1. diamond cubic Si in Fd-3m, Mn on Si's site, charge 0, spin 3/2, about C3v symmetry, nucleus: Si with 4 Si at 2.33 to 2.36 Å, 3.96 Å from the atom with the most spin, mean of 3 alike: r2SCAN on HSE06 geometries (remark: may be spin-contaminated; the isotropic part lacks core polarization) Si-29 contact hyperfine constant -8.59 MHz, ²⁹Si anisotropic hyperfine parameter b (with A∥ = a + 2b) -1.10 MHz